wurtzite ZnO in P63mc, Cr on Zn's site by hybrid DFT (HSE06) (remark: less sure for a partly filled d or f shell; the host's gap may be too narrow; this method missed its lab check) → transition level ε(+2/+1) measured from the VBM 1.49 eV, transition level ε(+2/+1) measured down from the CBM 1.05 eV